Within r2SCAN+rVV10, the band of the O-H stretch of hydrogen-bonded OH bonded to Si (the lower in wavenumber of 2 such; one mode per cell) at the reacting site before the step O-H* + O-MoCl4* → (O)2MoCl3* + HCl (earlier: MoCl5 binds at O-H and loses Cl as HCl) on amorphous SiO2 with 4.1 OH per nm² (1.5 nm² cell) (remark: not checked against measurements; one small patch, and a learned potential made the glass) is found to have an infrared intensity (per cell, field normal to the surface) of 120 km/mol.